DFT results

- beta-Si3N4, C-on-Si substitution next to a H interstitial defect, spin-polarized, total moment 0 μB at charge state -1 and 1 μB at charge state -2: r2SCAN + one-dimensional multiphonon theory with HSE06 coupling (remark: it has rearranged away from the named sites; one charge is never the lowest (negative U); one vibration describes it poorly; other routes probably dominate; such values missed their lab check badly, and real capture can be far faster) hole capture cross-section σp at 300 K via direct multiphonon emission, defect charge q = -2 before capture 1.5e-24 cm²
- diamond cubic Si, substitutional Au impurity next to a substitutional C impurity, spin-polarized, total moment 1 μB at charge state 0 and 2 μB at charge state -1: r2SCAN + one-dimensional multiphonon theory with HSE06 coupling (remark: the spin is unsure; other routes probably dominate; such values missed their lab check badly, and real capture can be far faster) σn (direct multiphonon, 300 K, q = 0) 7.2e-20 cm²
- hexagonal GaN, Si-on-N substitution, spin-polarized, total moment 0 μB at charge state +5 and 1 μB at charge state +4: DD-r2SCAN + one-dimensional multiphonon theory with HSE06 coupling (remark: it has rearranged away from the named sites; one charge is never the lowest (negative U); the same atoms are lower as another defect; an unsure charge correction; the carrier changes its orbital on the way; the repulsion is overstated; such values missed their lab check badly, and real capture can be far faster) hole capture cross-section σp at 300 K via direct multiphonon emission, defect charge q = +4 before capture 4.7e-22 cm²
- baddeleyite-type HfO2, Zr-on-Hf substitution next to a H interstitial defect, spin state with total moment 1 μB for defect charge 0 and 0 μB for defect charge -1, metastable form of the defect at charge 0: HSE06 + one-dimensional multiphonon theory (remark: one charge is never the lowest (negative U); the host also self-traps holes; other routes probably dominate; near or past the s-wave limit, so it only shows fast capture; depends on where the coupling is taken; such values missed their lab check badly, and real capture can be far faster) hole capture cross-section σp at 300 K via direct multiphonon emission, defect charge q = -1 before capture 6.6e-16 cm², hole capture cross-section σp at 150 K via direct multiphonon emission, defect charge q = -1 before capture 6.1e-16 cm², hole capture cross-section σp at 450 K via direct multiphonon emission, defect charge q = -1 before capture 1.1e-15 cm², hole capture coefficient Cp at 300 K by direct multiphonon capture, initial charge state -1 4.4e-09 cm³/s, Ea(σp) near 300 K, q = -1 before capture 0.02 eV
- monoclinic Ga2O3, As-on-O substitution, on O bonded to 4 Ga at 2.01 Å on average, magnetization 0 μB per cell at charge +5 and 1 μB per cell at charge +4: r2SCAN + one-dimensional multiphonon theory with HSE06 coupling (remark: it has rearranged away from the named sites; the same atoms are lower as another defect; one charge is never the lowest (negative U); an unsure charge correction; from an extrapolated curve; near or past the s-wave limit, so it only shows fast capture; such values missed their lab check badly, and real capture can be far faster) σn (direct multiphonon, 300 K, q = +5) 4.5e-13 cm²
- alpha-Al2O3 [R-3c], interstitial Ru, net spin 2 μB at charge +4 and 1 μB at charge +3: HSE06 + one-dimensional multiphonon theory (remark: the same atoms are lower as another defect; it has rearranged away from the named sites; an unsure charge correction; the repulsion is overstated; such values missed their lab check badly, and real capture can be far faster) hole capture cross-section σp at 300 K via direct multiphonon emission, defect charge q = +3 before capture 3e-22 cm², hole capture cross-section σp at 150 K via direct multiphonon emission, defect charge q = +3 before capture 2.1e-24 cm², hole capture cross-section σp at 450 K via direct multiphonon emission, defect charge q = +3 before capture 2.9e-21 cm², hole capture coefficient Cp at 300 K by direct multiphonon capture, initial charge state +3 2.4e-15 cm³/s, Ea(σp) near 300 K, q = +3 before capture 0.16 eV
- zinc-blende Si0.5Ge0.5 [F-43m], Cr-on-Si substitution, chemically ordered alloy, total spin moment of 2 μ_B in the 0 charge state and 3 μ_B in the -1 charge state: HISS + one-dimensional multiphonon theory with HSE06 coupling (remark: may be a broken-symmetry spin state; from an extrapolated curve; other routes probably dominate; such values missed their lab check badly, and real capture can be far faster) σn (direct multiphonon, 300 K, q = 0) 1e-21 cm², hole capture cross-section σp at 300 K via direct multiphonon emission, defect charge q = -1 before capture 4.5e-24 cm²
- InGaZnO4 [P2/m], Al-on-Ga substitution next to a missing O atom, ordered cation arrangement, at the O site with 1 Ga and 3 In nearest neighbours, mean distance 2.15 Å, net magnetization 1 μB in charge state +1 and 0 μB in charge state 0, metastable structure in charge state 0: r2SCAN + one-dimensional multiphonon theory with HSE06 coupling (remark: one charge is never the lowest (negative U); the pair isn't bound at some charges; one charge would lose its carrier to a band; near or past the s-wave limit, so it only shows fast capture; such values missed their lab check badly, and real capture can be far faster) σn (direct multiphonon, 300 K, q = +1) 4.1e-16 cm²
- 4H-SiC [P63mc], missing Si atom next to a missing Si atom, kk configuration on Si sites, total magnetic moment 2 μ_B for q = 0 and 3 μ_B for q = -1: HISS + one-dimensional multiphonon theory with HSE06 coupling (remark: the same atoms are lower as another defect; the spin is unsure; may be a broken-symmetry spin state; from an extrapolated curve; other routes probably dominate; such values missed their lab check badly, and real capture can be far faster) hole capture cross-section σp at 300 K via direct multiphonon emission, defect charge q = -1 before capture 1.5e-23 cm²
- alpha-quartz SiO2, Cd-on-Si substitution, spin-polarized, total moment 1 μB at charge state +1 and 0 μB at charge state 0: HISS + one-dimensional multiphonon theory with HSE06 coupling (remark: it has rearranged away from the named sites; the same atoms are lower as another defect; from an extrapolated curve; other routes probably dominate; such values missed their lab check badly, and real capture can be far faster) hole capture cross-section σp at 300 K via direct multiphonon emission, defect charge q = 0 before capture 3.3e-16 cm²
- wurtzite AlN [P63mc], C interstitial defect, spin-polarized, total moment 1 μB at charge state +1 and 2 μB at charge state 0: HSE06 + one-dimensional multiphonon theory (remark: the spin is unsure; other routes probably dominate; such values missed their lab check badly, and real capture can be far faster) σn (direct multiphonon, 300 K, q = +1) 5.3e-21 cm², σn (direct multiphonon, 150 K, q = +1) 4.9e-21 cm², σn (direct multiphonon, 450 K, q = +1) 1.2e-20 cm², electron capture coefficient Cn at 300 K by direct multiphonon capture, initial charge state +1 1.1e-13 cm³/s, thermal activation energy of σn near 300 K, electron capture at q = +1 0.03 eV
- monoclinic ZrO2 [P21/c], vacancy of O, on the O site with 3 Zr neighbours at a mean 2.09 Å, net spin 1 μB at charge +1 and 0 μB at charge 0, in a metastable form at charge 0: r2SCAN + one-dimensional multiphonon theory with HSE06 coupling (remark: other routes probably dominate; such values missed their lab check badly, and real capture can be far faster) σn (direct multiphonon, 300 K, q = +1) 1.1e-14 cm²
- zinc-blende GaP, Ru-on-Ga substitution, spin-polarized, total moment 2 μB at charge state -1 and 3 μB at charge state -2: r2SCAN + one-dimensional multiphonon theory with HSE06 coupling (remark: the spin is unsure; such values missed their lab check badly, and real capture can be far faster) σn (direct multiphonon, 300 K, q = -1) 5.6e-17 cm²